## Sc2(SeO3)3 (space group P63/m), Al on Sc's site, in the growth that favours it most
r2SCAN with HSE06 band edges results
defect formation enthalpy with the Fermi energy at midgap: 0.18 eV